According to r2SCAN+U, Mn$_2$Na$_2$O$_3$ (space group P4$_3$2$_1$2) has an elastic stiffness C11 of 116 GPa, an elastic stiffness C12 of 51.5 GPa, an elastic stiffness C13 of 56.3 GPa, an elastic stiffness C33 of 97.0 GPa, an elastic stiffness C44 of 32.4 GPa and an elastic stiffness C66 of 16.1 GPa.
At the DFT-r2SCAN level, Ba2Ni2Au (space group Immm) shows an elastic stiffness C44 of 16.1 GPa, an elastic stiffness C55 of 6.7 GPa and an elastic stiffness C66 of 27.2 GPa.
At the r2SCAN+rVV10 level, NdAuSb2 (space group P4/nmm) shows an elastic stiffness C11 of 129 GPa, an elastic stiffness C12 of 57.7 GPa, an elastic stiffness C13 of 60.2 GPa, an elastic stiffness C33 of 98.2 GPa, an elastic stiffness C44 of 31.2 GPa and an elastic stiffness C66 of 45.1 GPa.
According to r2SCAN+rVV10, AuSeO3 (space group P-1) has an elastic stiffness C45 of -2.3 GPa, an elastic stiffness C46 of 0.5 GPa and an elastic stiffness C56 of 12.0 GPa.
According to DFT-r2SCAN, LuN (space group Fm-3m) has an elastic stiffness C11 of 391 GPa, an elastic stiffness C12 of 83.4 GPa and an elastic stiffness C44 of 155 GPa.
At the DFT-r2SCAN level, In$_4$Co$_2$Sc$_3$ (space group P$\bar{6}$) shows an elastic stiffness C11 of 141 GPa, an elastic stiffness C12 of 53.2 GPa, an elastic stiffness C13 of 56.8 GPa, an elastic stiffness C33 of 129 GPa and an elastic stiffness C44 of 69.9 GPa.
According to DFT-r2SCAN, Al$_4$PdTi$_3$ (space group P4/mmm) has an elastic stiffness C11 of 221 GPa, an elastic stiffness C12 of 65.9 GPa, an elastic stiffness C13 of 107 GPa, an elastic stiffness C33 of 169 GPa, an elastic stiffness C44 of 119 GPa and an elastic stiffness C66 of 51.8 GPa.
According to DFT-r2SCAN, SnRu$_2$Sc (space group P4/mmm) has an elastic stiffness C11 of 298 GPa, an elastic stiffness C12 of 140 GPa, an elastic stiffness C13 of 116 GPa, an elastic stiffness C33 of 313 GPa, an elastic stiffness C44 of 84.9 GPa and an elastic stiffness C66 of 101 GPa.
According to DFT-r2SCAN, AuZnIn2 (space group Amm2) has an elastic stiffness C44 of 23.6 GPa, an elastic stiffness C55 of 37.0 GPa and an elastic stiffness C66 of 24.7 GPa.
At the DFT-r2SCAN level, Rh3Zn2Ge (space group Cmmm) shows an elastic stiffness C44 of 89.1 GPa, an elastic stiffness C55 of 93.2 GPa and an elastic stiffness C66 of 74.3 GPa.
According to DFT-r2SCAN, Ga$_3$NiSc$_2$ (space group Cm) has an elastic stiffness C46 of 4.7 GPa.
According to r2SCAN+rVV10, InCuTeS (space group Cc) has an elastic stiffness C46 of 0.1 GPa.